{"compound": "orthorhombic Ca3InP3", "space_group": "#62", "system": "neutral vacant indium site (VIn), In-rich", "method": "r2SCAN meta-GGA", "formation energy [eV]": 3.26}